Mg2Zn3SeS4 [Imm2] / r2SCAN meta-GGA / shallow-donor binding energy in the hydrogenic effective-mass approximation: 54.5 meV / orbit radius of a donor electron in the hydrogenic model: 17.0 Å / static dielectric constant for point-charge screening: 7.8
Ag₂In₂TeS₃ [C2, No. 5] / r2SCAN meta-GGA / shallow-donor binding energy in the hydrogenic effective-mass approximation: 14.5 meV / orbit radius of a donor electron in the hydrogenic model: 46.7 Å / static dielectric constant for point-charge screening: 10.6
RbLaO₂ [R-3m, No. 166] / r2SCAN meta-GGA / shallow-donor binding energy in the hydrogenic effective-mass approximation: 56.37 meV / orbit radius of a donor electron in the hydrogenic model: 7.3 Å / static dielectric constant for point-charge screening: 17.9
CaGe₄O₉ [C2, No. 5] / r2SCAN meta-GGA / shallow-donor binding energy in the hydrogenic effective-mass approximation: 52.7 meV / orbit radius of a donor electron in the hydrogenic model: 11.8 Å / static dielectric constant for point-charge screening: 11.6
Li₇VAs₄ [P4₂/nmc, No. 137] / r2SCAN meta-GGA / shallow-donor binding energy in the hydrogenic effective-mass approximation: 133.3 meV / orbit radius of a donor electron in the hydrogenic model: 4.23 Å / static dielectric constant for point-charge screening: 13.0
Zn₅Se₄S [R3m, No. 160] / r2SCAN+rVV10 / shallow-donor binding energy in the hydrogenic effective-mass approximation: 24.0 meV / orbit radius of a donor electron in the hydrogenic model: 32.5 Å / static dielectric constant for point-charge screening: 9.2
MgZrN₂ [I4₁/amd, No. 141] / r2SCAN meta-GGA / shallow-donor binding energy in the hydrogenic effective-mass approximation: 2.2 meV / orbit radius of a donor electron in the hydrogenic model: 63.4 Å / static dielectric constant for point-charge screening: 50.7
Zn₂SnO₄ [P4₁22, No. 91] / r2SCAN meta-GGA / shallow-donor binding energy in the hydrogenic effective-mass approximation: 32.5 meV / orbit radius of a donor electron in the hydrogenic model: 20.0 Å / static dielectric constant for point-charge screening: 11.0